Mg3Y3Pd2Au [P-62m] by mBEEF (remark: doubtful: it includes the strain energy of another functional's geometry) → ΔEf -0.8 eV per atom
SrBaSI2 [P1] by rVV10 → ΔEf -2.1 eV per atom
BaCa2La3Ge3Sn3 [C2] by DFT-HSE06 (remark: doubtful: it includes the strain energy of another functional's geometry) → ΔEf -0.7 eV per atom
Pt6Rh2CoSc3 [C2/m] by DFT-r2SCAN (remark: doubtful) → ΔEf -1.0 eV per atom
GaZr4Si [I422] by r2SCAN+SOC → ΔEf -0.7 eV per atom
Al4TaTi [Cmcm] by r2SCAN+SOC → ΔEf -0.4 eV per atom
In2RbCsAs2O [Cm] by DFT-PBEsol → ΔEf -0.8 eV per atom
WRu3SiGe [I4/mmm] by rev-vdW-DF2 (remark: doubtful: it includes the strain energy of another functional's geometry) → ΔEf -0.2 eV per atom
ScGa4InN6 [Pmm2] by DFT-PBEsol → ΔEf -0.7 eV per atom
PdCaBN [P4/nmm] by SCAN+rVV10 (remark: doubtful: it includes the strain energy of another functional's geometry) → ΔEf -1.1 eV per atom
Sn4Cd4Se5STe2 [I4mm] by SevenNet-l3i5 (machine-learned potential) → ΔEf -0.4 eV per atom
AgKCO3 [Ibca] by SevenNet-0 (machine-learned potential) → ΔEf -1.4 eV per atom